DFT results

Compound  Space group  Functional  Result
Cd<sub>2</sub>OS  Cmc2<sub>1</sub>  r2SCAN  11 component of the elastic stiffness tensor in Voigt notation 129 GPa; 12 component of the elastic stiffness tensor in Voigt notation 62.1 GPa; 13 component of the elastic stiffness tensor in Voigt notation 60.7 GPa; 22 component of the elastic stiffness tensor in Voigt notation 135 GPa; 23 component of the elastic stiffness tensor in Voigt notation 75.6 GPa; 33 component of the elastic stiffness tensor in Voigt notation 83.2 GPa
InZn<sub>4</sub>Mg  F-43m  r2SCAN  shear modulus μ 5.5 GPa; Young's modulus E 16.2 GPa; Poisson's coefficient ν 0.46; calculated density 6.52 g/cm3; K 68.6 GPa; A<sub>U</sub> 0.68
MoYCa<sub>2</sub>O<sub>6</sub>  P2<sub>1</sub>/c  HSE06  maximum absolute site-projected moment within Mo spheres 0.52 Bohr magnetons
Ag2MgCr2O8  Amm2  r2SCAN shifted to the HSE06 gap  computed absorption onset energy minus bandgap 0.08 eV; direct absorption onset at α = 10 μm⁻¹ 2.71 eV; direct absorption coefficient at 589 nm 0.00 per μm; maximum theoretical PV efficiency for a 0.5-micrometer-thick absorber (direct absorption only) 11.7 %